Computed values

MgBe4Se2S3 in Imm2 by DFT-HSE06 (remark: or more) → HSE06 hole effective mass along the heaviest direction 50 m_e
AgBr$_3$GaH$_2$Si$_3$ in C2/m, carriers: holes by DFT-HSE06 (remark: or more) → HSE06 hole effective mass along the heaviest direction 50 m_e